hybrid DFT (HSE06) predicts that Cs3KH4S2Se2 (space group P1) has a calculated band gap of 3.85 eV. DFT (r2SCAN) predicts that Fe₂Ru₄InGa (space group P4/mmm) has a calculated band gap of 0.00 eV.